DFT results

monoclinic SiGe in Pm was studied in DFT-PBE, where its average volume per atom equals 22.1 Å³/atom.
Titanium-site lead (Pb(Ti)) (next to 6 Si, 2 Ti and 4 W) in orthorhombic Ti2WMoSi4 in Pmm2 (1 out of 8) was studied in DFT-PBEsol, where its ΔE_sub equals 4.61 eV.
A freestanding sheet of rhombohedral CdPSe3 in R-3 (2 ML) was studied in r2SCAN+D3(BJ), where its EA equals 4.15 eV.
A (010)-oriented surface of orthorhombic HfZr2N3 in Pmmn (9.2 Å thick film) was studied in DFT-PBE (remark: doubtful), where its average DOS within approximately ±0.2 eV of the Fermi level equals 0.416 states/eV per atom.
A (11-20)-oriented surface of hexagonal ScY2AlO6 in P-6m2 (5.3 Å thick film) was studied in DFT-r2SCAN, where its EA equals 1.58 eV.
A (010)-oriented surface of orthorhombic In3P2As in Imm2 (19.2 Å thick film) was studied in DFT-PBE, where its average distance from each atom to its closest neighbor equals 2.581 Å, its film thickness (nucleus to nucleus) equals 17.52 Å and its minimum distance between any two atoms equals 2.546 Å.
orthorhombic Na3SbSe2S2 in Fmm2 was studied in GW (G0W0@PBEsol), where its calculated E_gap equals 2.66 eV.
Within revTPSS, tetragonal Ag4WO4 in I4/mmm (remark: doubtful: it includes the strain energy of another functional's geometry) is found to have a ΔEf of -0.55 eV/atom.